DFT results

At the r2SCAN meta-GGA level, rhombohedral CdCoS2 (R3m, rhombohedral) shows a magnetic moment per atom of 0.00 Bohr magnetons per atom.